Q: What does r2SCAN meta-GGA give for monoclinic Zr₂Bi (space group C2/m, monoclinic)?
A: The density of states at the Fermi level with spin-orbit coupling is 0.45 per eV per atom.

Q: What does r2SCAN+rVV10 give for monoclinic Cs₂TlPbBr₆ (space group P2₁/c, monoclinic)?
A: The density of states at the Fermi level with spin-orbit coupling is 0.28 per eV per atom.

Q: What does r2SCAN meta-GGA give for Pd2Pt (space group P-3m1)?
A: The density of states at the Fermi level with spin-orbit coupling is 1.62 per eV per atom.

Task: estimate the r2SCAN meta-GGA result for orthorhombic MgHf₂Ti₂ (space group Cmmm, orthorhombic).
Answer: density of states at the Fermi level with spin-orbit coupling 0.86 per eV per atom and E_coh with spin-orbit coupling 4.54 eV atom⁻¹

Task: estimate the r2SCAN meta-GGA result for tetragonal Sr₂CuAu₃Zn₄ (space group P4̄m2, tetragonal).
Answer: density of states at the Fermi level with spin-orbit coupling 0.40 per eV per atom

Q: What does r2SCAN meta-GGA give for monoclinic Mg₄Pd₂Sn₅ (space group P2/m, monoclinic)?
A: The density of states at the Fermi level with spin-orbit coupling is 0.37 per eV per atom.

Q: What does r2SCAN meta-GGA give for monoclinic Rh₃PtBi₄ (space group P2/m, monoclinic)?
A: The density of states at the Fermi level with spin-orbit coupling is 0.61 per eV per atom.

Q: What does r2SCAN meta-GGA give for monoclinic Zr₂Pt₂Zn₃ (space group C2/m, monoclinic)?
A: The density of states at the Fermi level with spin-orbit coupling is 0.46 per eV per atom and the E_coh with spin-orbit coupling is 4.47 eV atom⁻¹.

Task: estimate the r2SCAN meta-GGA result for tetragonal PtGe₄ (space group P4/nbm, tetragonal).
Answer: density of states at the Fermi level with spin-orbit coupling 0.36 per eV per atom

Task: estimate the r2SCAN meta-GGA result for tetragonal TiRhPtSn (space group I4̄m2, tetragonal).
Answer: density of states at the Fermi level with spin-orbit coupling 0.31 per eV per atom

Q: What does r2SCAN meta-GGA give for orthorhombic BaAu (space group Cmcm, orthorhombic)?
A: The density of states at the Fermi level with spin-orbit coupling is 0.73 per eV per atom.

Q: What does r2SCAN meta-GGA give for Pd5Sn3 (space group Cmmm)?
A: The density of states at the Fermi level with spin-orbit coupling is 0.36 per eV per atom.

Q: What does r2SCAN meta-GGA give for hexagonal ZrTa₂B₆ (space group P6/mmm, hexagonal)?
A: The density of states at the Fermi level with spin-orbit coupling is 0.24 per eV per atom and the E_coh with spin-orbit coupling is 7.23 eV atom⁻¹.

Q: What does r2SCAN meta-GGA give for Ag8Au4Bi (space group Pmm2)?
A: The density of states at the Fermi level with spin-orbit coupling is 0.28 per eV per atom.

Q: What does r2SCAN meta-GGA give for Ta3Mo2Pt (space group P4/mmm)?
A: The density of states at the Fermi level with spin-orbit coupling is 0.59 per eV per atom.

Task: estimate the r2SCAN meta-GGA result for orthorhombic Ba₆Tl₅ (space group Immm, orthorhombic).
Answer: density of states at the Fermi level with spin-orbit coupling 0.54 per eV per atom